DFT-PBEsol gives wurtzite AlN in P63mc a bulk modulus of 202 GPa. Measurements on it find a bulk modulus of 194 GPa (4-coordinated). MACE-MPA-0 (machine-learned potential) gives AlB2P2N in P3m1 (remark: doubtful: it relaxed to a cell whose proportions differ from the given one's by over 8%) a bulk modulus of 152 GPa. Stillinger-Weber (force field) gives Hg$_5$STe$_4$ in R3m, rhombohedral a bulk modulus of 46 GPa. SevenNet-l3i5 (machine-learned potential) gives YSc4InN6 in C2 a bulk modulus of 180 GPa. PET-OMAD-S (machine-learned potential) predicts that In$_4$SbP$_3$ in P-43m, cubic has a bulk modulus of 57 GPa. PBE+D3 predicts that GaAlPSb in P3m1 has a bulk modulus of 63 GPa. PET-OMat-S (machine-learned potential) predicts that Au$_2$In$_3$Al in Cmmm, orthorhombic has a bulk modulus of 66 GPa. EAM (force field) gives hcp Au in P63/mmc a bulk modulus of 166 GPa. In the lab, Au (fcc, Fm-3m) shows a bulk modulus of 171 GPa (298 K, from elastic constants). PET-OMat-S (machine-learned potential) gives Zn$_4$Te$_2$SSe in P1, triclinic a bulk modulus of 51 GPa. PET-OMAD-S (machine-learned potential) gives HfC in Fm-3m, cubic (on the lattice of NbC) a bulk modulus of 378 GPa. Measurements on unstrained HfC (Fm-3m) find a bulk modulus of 241 GPa (298 K). DFT (LDA) predicts that AuZnGa in F-43m, cubic has a bulk modulus of 110 GPa. DFT-PBEsol predicts that trigonal BiMgKH6 in P3m1 has a bulk modulus of 11 GPa. rigid-ion Morse (force field) gives rock-salt BaO in Fm-3m, cubic a bulk modulus of 57 GPa. In experiments on it, the bulk modulus is 70.7 GPa (298 K, adiabatic). PBEsol+D3(BJ) predicts that zinc-blende GaBi in F-43m, cubic has a bulk modulus of 47 GPa. PBEsol+D3 gives Zn$_4$S$_3$Te in P3m1, trigonal a bulk modulus of 78 GPa. SevenNet-0 (machine-learned potential) gives Pd$_3$Au$_2$NiSn$_2$ in Pmm2, orthorhombic a bulk modulus of 136 GPa.